compound & space group & theory & result \\
\hline
Ga1 O6 Ti3 & #2 & r2SCAN+U & density 4.27 g/cm³; energy above competing phases 128 meV/atom \\
Ni2 O5 W1 & #2 & r2SCAN+U & density 7.27 g/cm³; energy above competing phases 124 meV/atom \\
As2 Mn2 Mo1 & #8 & r2SCAN+rVV10 & density 7.28 g/cm³; cohesive energy 4.15 eV/atom; states at Fermi level 0.36 per eV per atom \\
Zn2Ga3Ge5 & P-3m1 & DFT-r2SCAN & density 5.72 g/cm³; energy above competing phases 47 meV/atom; cohesive energy 3.04 eV/atom; states at Fermi level 0.14 per eV per atom \\